First-principles data

According to r2SCAN meta-GGA, an isolated sheet of Zr<sub>2</sub>Hf<sub>2</sub>SeS<sub>3</sub>Te<sub>4</sub> has an enthalpy of mixing from the two-dimensional end members HfZrSe<sub>2</sub>Te<sub>2</sub> and HfZrS<sub>2</sub>Te<sub>2</sub> of the same structure type of -0.087 meV/atom.